First-principles data

- CaMg<sub>5</sub>(CO<sub>3</sub>)(PO<sub>4</sub>)<sub>3</sub>(OH) [P-1]: r2SCAN+rVV10 C24 -3.0 GPa, C25 -8.6 GPa, C26 5.9 GPa, C34 -15.0 GPa, C35 2.1 GPa, C36 6.4 GPa
- ZnTi<sub>3</sub>C [Pm-3m]: r²SCAN average Ti Bader charge 1.32 e, average Zn Bader charge -1.56 e, average C Bader charge -2.40 e
- body-centered cubic Mg: r²SCAN C11 39.1 GPa, C12 39.2 GPa, C44 36.3 GPa
- RhZnF<sub>6</sub> [R-3]: r²SCAN enthalpy of formation -2.0 eV per atom
- In<sub>2</sub>PdSc<sub>6</sub> [P-62m]: r²SCAN log-log slope of magnetic moment versus volume -0.27, B 72.7 GPa
- AgSn [P21/m]: r²SCAN volume per atom 22 A^3/atom
- WTiB<sub>2</sub> [Amm2]: r²SCAN enthalpy of formation -0.8 eV per atom
- Ru<sub>3</sub>Mo [Imm2]: r²SCAN (remark: metallic, and in good metals electrons carry most of the heat) B/G 1.86, compressional wave velocity 6.80 km s⁻¹, S-wave velocity V<sub>S</sub> 3.80 km s⁻¹, Debye velocity 4.23 km s⁻¹, θ<sub>D</sub> 523 K, κ<sub>ph</sub>,min 1.4 W/(m·K)